First-principles data

| crystal | symmetry | system | observed | method | remark | maximum zone-center phonon frequency (no LO-TO splitting) [cm-1] |
|---|---|---|---|---|---|---|
| BiRhBr6 | C2 | - | - | r²SCAN+D3(BJ) | without LO-TO splitting | 242 |
| 4H-Ge | - | - | Ge (diamond, Fd-3m): highest zone-centre phonon 300.7 cm⁻¹ (single crystal, 298 K, Raman scattering) | GFN1-xTB (tight binding) | without LO-TO splitting | 228 |
| TaSn | P2_13 | - | - | r2SCAN | without LO-TO splitting | 230 |
| In5Ga2P3Bi4 | R3m | - | - | PBEsol | without LO-TO splitting | 303 |
| CaLaPd2Sb2 | P-3m1 | on the lattice of BaLaPd2Sb2 | - | r2SCAN | without LO-TO splitting | 178 |
| Be4S3O | P-43m | - | - | AM05 | without LO-TO splitting | 700 |
| Sc3LuO6 | P3m1 | - | - | PBEsol | without LO-TO splitting | 598 |
| AuSbS3 | Cmc2_1 | - | - | r²SCAN+D3(BJ) | without LO-TO splitting | 366 |
| SrLa2SnO6 | R3 | - | - | r2SCAN | without LO-TO splitting | 599 |
| CsKRb2Na4Te4 | I4mm | - | - | PBEsol | without LO-TO splitting | 188 |
| AgCuTlInS4 | I-4 | - | - | r2SCAN | without LO-TO splitting | 314 |
| Ba2GeTe2F2 | P-4m2 | - | - | PBEsol+SOC | without LO-TO splitting | 246 |